Task: estimate the r2SCAN+rVV10 result for MgZn2Be3Te6 (space group Pna21, #33).
Answer: net magnetic moment μ 0.00 Bohr magnetons per atom

Q: What does DFT (r2SCAN) give for Ni17CuSn4Se4 (space group P4mm, #99) (remark: the magnetic order is undecided)?
A: The net magnetic moment μ is 0.04 Bohr magnetons per atom.

Q: What does r2SCAN+rVV10 give for Ag3Cl4 (space group R-3m) (remark: the magnetic order is undecided)?
A: The net magnetic moment μ is 0.09 Bohr magnetons per atom.

Task: estimate the r2SCAN+rVV10 result for Ta2O5 (tantalum pentoxide) (space group I4/mmm, #139).
Answer: net magnetic moment μ 0.00 Bohr magnetons per atom

Task: estimate the r2SCAN+rVV10 result for CaLa2O2F4 (space group I4/mmm, #139).
Answer: net magnetic moment μ 0.00 Bohr magnetons per atom

Q: What does DFT (r2SCAN) give for PtTe2 (platinum ditelluride) (space group P21/c, #14)?
A: The net magnetic moment μ is 0.00 Bohr magnetons per atom.

Q: What does r2SCAN+rVV10 give for Sr2HgTe2 (space group P4/nmm, #129)?
A: The net magnetic moment μ is 0.00 Bohr magnetons per atom.

Task: estimate the MS2 result for PrNiB (space group P4/nmm, #129) (remark: 4f moments left out).
Answer: net magnetic moment μ 0.00 Bohr magnetons per atom

Task: estimate the DFT (r2SCAN) result for MgZnO2 (space group I-42d).
Answer: net magnetic moment μ 0.00 Bohr magnetons per atom

Q: What does DFT (r2SCAN) give for CeTh3Fe4Si4 (space group P4mm, #99) (remark: the magnetic order is undecided)?
A: The net magnetic moment μ is 0.07 Bohr magnetons per atom.

Task: estimate the r2SCAN+rVV10 result for Hg5Cd12GeSe6S12 (space group Cm).
Answer: net magnetic moment μ 0.00 Bohr magnetons per atom

Task: estimate the DFT (r2SCAN) result for Cs3Y2I9 (space group R-3c).
Answer: net magnetic moment μ 0.00 Bohr magnetons per atom